* nucleophilic cleavage of the Si–Cl bond in Si(SiH3)3–Cl (a cluster model for Si following a halogen etch) by the F⁻ anion in aqueous media, associative pathway, 2 additional explicit waters, etchant concentration 1 mol/L: PBE0-D3(BJ)/SMD//B3LYP-D4 (remark: this method missed its lab check) Gibbs energy of the reactant complex relative to the separated reactants (25 °C) 31.2 kJ/mol, Gibbs energy of the intermediate relative to the separated reactants (adduct, 25 °C) -25.8 kJ/mol, Gibbs energy of the product complex relative to the separated reactants (25 °C) -39.2 kJ/mol